When AlFe4Ge (space group #12) (element: Fe) is calculated with r²SCAN, contact part, the contact hyperfine field at Fe is 24.1 T. We ran r²SCAN on IrAc6O12 (space group #148) and found that its net moment is 0.00 μB per atom. When Sn2RuMg (space group #63) is calculated with r²SCAN, with independent particles, the film's extinction coefficient k at 193 nm is 2.47, the film's refractive index n at 193 nm is 1.12 and the thickness for an optical density of 3 at 193 nm is 45 nm. We ran r²SCAN on Sc2VRe3 (space group R-3m) and found that its volume is 16.9 Å³ per atom. We ran r²SCAN on Sn7Rh12Sr2 (space group #174) and found that its mean ε2 of the transitions between bands from 800 to 2500 nm is 47.4, its mean absorption of a small sphere in water from 700 to 1350 nm is 4.6 μm² per μm³ and its mean absorption of a small sphere in water from 400 to 700 nm is 19.6 μm² per μm³. When GaSr3N3 (space group #176) (temperature: 900, bands: hse06, carriers: holes, doping: 19) is calculated with AMSET without the carriers' screening of phonons (r²SCAN's bands fitted to HSE06's, with spin-orbit coupling), the mobility of holes at 900 K by AMSET is 1 cm²/(V s), the mobility of holes at 900 K by AMSET along the second-best axis is 0.0 cm²/(V s), the share of polar phonons in the pure crystal's scattering of holes at 900 K is 96 %, the rate at which polar phonons scatter holes in the pure crystal at 900 K is 551.2 per ps, the mobility with 10¹⁹ holes per cm³ at 900 K by AMSET is 1 cm²/(V s) and the conductivity with 10¹⁹ holes per cm³ at 900 K by AMSET is 2 S/cm. When the (210) face of PtLuSi (space group #62) is calculated with r²SCAN, the surface energy is 1.61 J/m². When half-Heusler SnRhTa is calculated with AMSET without the carriers' screening of phonons (r²SCAN's bands fitted to HSE06's, with spin-orbit coupling), the share of polar phonons in the pure crystal's scattering of holes at 600 K is 84 %, the ratio of the best axis's peak power factor with holes at 600 K by AMSET to the worst axis's at that doping is 1.0, the peak power factor with holes at 600 K by AMSET along the best axis is 69.6 μW/(cm K²), the conductivity with 10¹⁹ holes per cm³ at 600 K by AMSET is 21 S/cm and the mobility with 10¹⁹ holes per cm³ at 600 K by AMSET is 13 cm²/(V s).